First-principles data

We ran BLYP+D3(BJ) on C substituting for N (site 1 of 2) in beta-Si3N4 in P63/m (1 in 24) (remark: doubtful: it includes the strain energy of another functional's geometry) and found that its substitution energy is 3.6 eV. When a sheet of BiSbS3 in Cm (2 layers) is calculated with HSE06@PBE (remark: doubtful), the E_vac − E_VBM is 6.6 eV. When the (11-20) surface of W2MoTaN4 in P3m1 (5.8 Å film) is calculated with r2SCAN meta-GGA, the near-Fermi-level density of states (DOS, window half-width ≈ 0.2 eV) is 0.503 states/eV per atom. We ran GLLB-SC on OsRu3P8 in C2/m, no. 12 and found that its hole effective mass (harmonic mean over directions) is 0.311 mₑ. We ran DFT (PBEsol) on the (001) surface of rock-salt indium nitride in Fm-3m, no. 225 (9.3 Å film) and found that its average nearest-neighbor distance is 2.301 Å, its film thickness t from the outermost nuclear positions is 6.935 Å and its smallest interatomic separation is 2.298 Å. We ran PET-OMat-S (machine-learned potential) on Ba replacing K in elpasolite-type Cs2KAgF6 (1 in 4) and found that its substitution energy is -4.1 eV. When a neutral S-on-W antisite defect in WTaS4 in P-3m1, no. 164 (48-atom cell, from the pure elements) is calculated with r2SCAN meta-GGA (remark: doubtful: it includes the strain energy of another functional's geometry), the defect formation enthalpy ΔHf is 6.7 eV. When InGaSSe in P3m1 is calculated with PBE+D3(BJ), the calculated min. direct gap is 0.672 eV. We ran DFT (PBE) on SnPbZr6O8F12 in F-43m, no. 216 and found that its hole effective mass (harmonic mean over directions) is 0.857 mₑ. When a neutral N vacancy (site 6 of 8) in GeSi2N4 in Pm (28-atom cell, from the pure elements) is calculated with DFT (PBEsol), the defect formation enthalpy ΔHf is 4.5 eV. We ran r2SCAN meta-GGA on a neutral vacancy on the Ti sublattice (site 2 of 2) in Ti4MoN5 in C2/m, no. 12 (30-atom cell, from the pure elements) and found that its defect formation enthalpy ΔHf is 2.6 eV. When a neutral vacancy on the Cr sublattice in chromite (FeCr2O4) (28-atom cell) is calculated with HSE03, the total magnetic moment per cell is 2 μB and the highest spin moment of any atom is 3.741 μB.